DFT results

Crystal; Case; Functional; Remark; Shortest adsorbate-to-substrate N–Mo bond distance [Å]
N adatom on Mo(110) precovered with 10.7 F atoms per nm²; simulation cell of 1.12 nm² in the surface plane; rev-vdW-DF2; "the layer rearranges into a higher form than its reference, and a lower one may exist; the layer has a lower arrangement that the search missed"; 1.94